1. In₄BAs₃Sb₂ [R3m]: r²SCAN volume 28.3 Å³/atom
2. LaSeCl [Pmmn]: LDA volume 27.9 Å³/atom